Computed values

Crystal; Symmetry; Case; Theory; Result; experiment
cubic TmHg; Pm-3m, cubic; -; DFT-PBE; net magnetic moment μ 0.65 μB per atom; -
spinel AgIn5S8; -; +1% biaxial strain in the (001) plane; DFT-PBEsol; "calculated density 4.918 g/cc; average distance from each atom to its closest neighbor 2.512 Å; minimum first-shell distance around S 2.468 Å; longest center-to-vertex distance in the S coordination polyhedron 2.695 Å; strain along the (001) plane normal -1.502 %"; unstrained AgIn5S8 (spinel, Fd-3m): density 4.85 g/cm³ (directly measured, not X-ray)